Computed values

formula  space group  system  method  remark  result
MgY₂HfO₆  P2₁/c  substitutional phosphorus impurity at the oxygen site (site 3 of 3), site fraction 1/24  r2SCAN+D3(BJ)-ATM  -  calculated widest DOS gap near the Fermi level EF 2.486 eV; calculated HOMO-LUMO energy gap ΔEHL 1.117 eV
CaRhSb₂  R3m  -  PET-OMat-S (machine-learned potential)  -  atomic volume 24.9 A^3/atom
RuZn₄  I4/m  substitutional cadmium impurity at the zinc site, site fraction 1/20  optB86b-vdW  doubtful: it includes the strain energy of another functional's geometry  substitutional energy 0.60 eV
Ba₃Se₂Po  P3̄m1  neutral interstitial hydrogen atom, 24-atom host supercell  HSE06 hybrid DFT  doubtful: the run may have ended in a false, metastable or unconverged electronic or spin state  calculated widest DOS gap near the Fermi level EF 0.646 eV; calculated HOMO-LUMO energy gap ΔEHL 0.000 eV; net spin magnetisation per cell 0.500 μ_B
Nb₂CrMn(110)  Fm3̄m  slab thickness = 10.8 Å  DFT-LDA  -  electronic DOS in a window of about ±0.2 eV centered on the Fermi energy 1.022 states/eV per atom; degree of spin polarisation around EF 1.28 %; largest local spin magnetic moment μ_spin 1.690 μ_B
Ag2ZnCoTeO6  C2  -  r2SCAN meta-GGA  -  magnetization M 0.27 μB/atom
Co2ZrSi2  I4/mmm  Sr substituting for Zr, 1 in 5  DFT-LDA  -  electronic DOS in a window of about ±0.4 eV centered on the Fermi energy 0.615 states/eV per atom
MgLaSb2  P4/nmm  neutral Sb vacancy (4-fold site), 32-atom cell  HSE06 hybrid DFT  -  electronic DOS in a window of about ±0.4 eV centered on the Fermi energy 0.373 states/eV per atom
TaNiAl2  P4/mmm  -  SevenNet-l3i5 (machine-learned potential)  -  lowest Γ-point phonon frequency excluding acoustic modes (imaginary reported as negative) 93.41 cm⁻¹
AuCoS₂(101̄0)  R3̄m  slab thickness = 3.8 Å  DFT (PBEsol)  doubtful  workfunction 5.48 eV
Zr2N2Te  P63/mmc  -  HSE06 hybrid DFT  -  electronic DOS in a window of about ±0.4 eV centered on the Fermi energy 0.061 states/eV per atom
CeNi₂Al₃  P6/mmm  -  DFT (PBEsol)  -  electronic DOS in a window of about ±0.4 eV centered on the Fermi energy 1.458 states/eV per atom
Ta₆Cu₃Pd  Amm2  -  DFT (PBEsol)  doubtful: it relaxed to a cell whose proportions differ from the given one's by over 8%  calculated E_gap 0.00 eV
Zr2Pd2Au  Cmcm  -  r2SCAN+D3(BJ)-ATM+SOC  -  electronic DOS in a window of about ±0.2 eV centered on the Fermi energy 0.605 states/eV per atom
TaNi2Al3  P4/mmm  (110) surface, 8.1 Å film  vdW-DF3-opt2  doubtful: it includes the strain energy of another functional's geometry  surface energy σ 2.05 J m⁻²
L12 Ni₃Fe  -  substitutional gallium impurity at the nickel site, site fraction 1/24  r2SCAN+rVV10  doubtful: it includes the strain energy of another functional's geometry  substitutional energy -0.15 eV
CuAu₅Sn₄(110)  I4  slab thickness = 17.8 Å  BLYP  doubtful: it includes the strain energy of another functional's geometry  surface energy σ 0.26 J m⁻²
LiRuO₃  C2/m  -  PBEsol+DMFT  -  largest persistent d-electron local moment in the paramagnet 0.314 μ_B; largest instantaneous d-electron local moment 1.703 μ_B
YMn₂GeSi  -  (100) surface slab, thickness ≈ 8 Å, Fe substituted for the outermost Mn  HSE06 hybrid DFT  -  magnetization M 1.13 μB/atom
InAlTe2  R3m  (11-20) surface, 8.1 Å film  BEEF-vdW  doubtful: it includes the strain energy of another functional's geometry  surface energy σ 0.00 J m⁻²
FeNi₃S₄  P4̄3m  neutral iron-site vacancy, supercell size: 32 atoms, reference: pure elements  PET-OMat-S (machine-learned potential)  -  defect formation enthalpy ΔHf 1.71 eV
Mg2Zn3S5  I-4m2  (100) surface, 3.9 Å film  DFT (PBEsol)  -  electron affinity χ 3.35 eV
MnNiSTe  R3m  neutral nickel-on-sulfur antisite defect, supercell size: 28 atoms, reference: pure elements  rVV10  -  defect formation enthalpy ΔHf 2.77 eV
TiCoAl  I4mm  -  DFT (PBEsol)  -  atomic volume 13.3 A^3/atom